DFT results

1. Pb-doped rutile TiO₂ with 2 Pb replacing Ti and 2 O vacancies per 8 formula units, lowest-energy arrangement identified, zero stress, space group Cm (No. 8), axes of the ideal rutile cell with a ≤ b: r²SCAN+rVV10 (remark: not checked against measurements; the rutile cell is probably only metastable; the rutile cell is partly reconstructed; the cell is polar, so this may be a frozen ferroelectric's response; undoped rutile TiO2 comes out much too soft; includes local shifts around the defects) ionic dipole moment per unit volume from formal charges 39.8 μC/cm2
2. HfCl₄ on the clean bixbyite In₂O₃(111) surface, coverage 0.56 × 10¹⁴ cm⁻², molecular state: r²SCAN+rVV10 (remark: not checked against measurements; partly dissociated, with a bond stretched by over 18%; at best metastable, as a reacted form is lower in r2SCAN+rVV10) Ead (negative values indicate attraction to the surface) -2.86 eV